First-principles data

## H4MnO2Br2 in C2/m, #12
MS1 results
remark: not the ground state
theoretical max. energy gap near E_F: 2.943 eV
theoretical occupied-unoccupied gap: 2.943 eV

## PtPdV6Si4 in Pm
DFT-r2SCAN results
heat of formation: -0.5 eV atom⁻¹

## Pd12Sn3Bi in P4/mmm, neutral Pd vacancy (site 1 of 5), 32-atom cell, from the pure elements
MACE-MPA-0 (machine-learned potential) results
formation energy E_f: 1.3 eV

## silver tetracyanoborate in P-43m, #215, As incorporated on the C sublattice (As_C), 1 out of 16
DFT-PBEsol results
energy of substitution: 2.7 eV